When Si: silicon with 2 P added and 3 Si removed, structure 1542ca is calculated with DFT (r2SCAN), the energy change from the start is -0.89 eV.
We ran PBEsol on HfO2: polar orthorhombic HfO2 with 3 Si and 1 H added, and 3 Hf removed, in charge state −1, structure e83c70 and found that its energy change from the start is -1.61 eV.